Calculated properties

With GGA-PBE, we obtain for SnSiO4 [Cmmm] (on the lattice of SnGeO4) (remark: doubtful) a calculated lowest direct band-gap energy E_dir of 0.903 eV.
With PBE+D3, we obtain for Mg₄ZnO₅ [No. 71] a calculated lowest direct band-gap energy E_dir of 3.547 eV.